Computed values

Calculations on C17H13NO4Ti (P21) with r²SCAN+rVV10 yield a closest H–C contact distance of 1.08 Å, a closest C–O contact distance of 1.23 Å, a closest N–C contact distance of 1.33 Å and a closest Ti–O contact distance of 2.13 Å.
Calculations on SmCo2Si2 (No. 139) with DFT-r2SCAN yield a closest Co–Si contact distance of 2.26 Å and a closest Sm–Si contact distance of 3.04 Å.
Calculations on CuAg4Au5 (P4/mmm) with DFT-r2SCAN yield a closest Cu–Au contact distance of 2.68 Å, an Ag–Ag nearest-neighbor distance of 2.89 Å and an Au–Au nearest-neighbor distance of 2.89 Å.
With DFT-r2SCAN, we obtain for TiCoNiPt (No. 47) a closest Ni–Pt contact distance of 2.59 Å and a closest Ti–Co contact distance of 2.59 Å.
With r²SCAN+rVV10, we obtain for Y2SnP (No. 166) a closest Y–P contact distance of 2.79 Å and a closest Y–Sn contact distance of 3.17 Å.
With DFT-r2SCAN, we obtain for Ti2Mo4Ge3C3 (No. 15) a closest Mo–C contact distance of 2.11 Å, a closest Ti–C contact distance of 2.13 Å and a closest Ti–Ge contact distance of 2.66 Å.
Calculations on ordered Cs0.75Na0.25Ge (No. 63) with DFT-r2SCAN yield a Ge–Ge nearest-neighbor distance of 2.53 Å, a closest Na–Ge contact distance of 2.99 Å, a closest Cs–Ge contact distance of 3.65 Å and a Cs–Cs nearest-neighbor distance of 3.82 Å.
With DFT-r2SCAN, we obtain for Ca7Pt2Au2 (No. 44) a closest Ca–Pt contact distance of 2.91 Å and a closest Ca–Au contact distance of 3.03 Å.
With DFT-r2SCAN, we obtain for Ti2Rh2BiSb (No. 6) a closest Ti–Rh contact distance of 2.58 Å, a closest Rh–Sb contact distance of 2.63 Å and a closest Rh–Bi contact distance of 2.68 Å.
With r²SCAN+U, we obtain for Ca3Cu3(AsO4)4 (P21/c) a closest As–O contact distance of 1.66 Å, a closest Cu–O contact distance of 1.90 Å and a closest Ca–O contact distance of 2.28 Å.
Calculations on Ba2CoTiO6 (No. 12) with r²SCAN+U yield a closest Ti–O contact distance of 1.84 Å, a closest Co–O contact distance of 1.85 Å and a closest Ba–O contact distance of 2.84 Å.
Calculations on EuCuIn4 (No. 63) with DFT-r2SCAN yield a closest Cu–In contact distance of 2.63 Å, an In–In nearest-neighbor distance of 2.96 Å and a closest Eu–In contact distance of 3.25 Å.
With DFT-r2SCAN, we obtain for Ca3LaZn8 (No. 160) a Zn–Zn nearest-neighbor distance of 2.73 Å, a closest Ca–Zn contact distance of 3.20 Å and a closest La–Zn contact distance of 3.24 Å.
With DFT-r2SCAN, we obtain for TaCrAl (No. 38) a Cr–Cr nearest-neighbor distance of 2.34 Å, a closest Cr–Al contact distance of 2.43 Å, a closest Ta–Cr contact distance of 2.84 Å and a closest Ta–Al contact distance of 2.87 Å.
Calculations on CuMg2TeO6 (No. 1) with DFT-r2SCAN yield a closest Te–O contact distance of 1.89 Å, a closest Cu–O contact distance of 1.94 Å and a closest Mg–O contact distance of 1.99 Å.
With DFT-r2SCAN, we obtain for Ba2ZnIn7 (P-4m2) an In–In nearest-neighbor distance of 2.85 Å, a closest Zn–In contact distance of 2.88 Å and a closest Ba–In contact distance of 3.76 Å.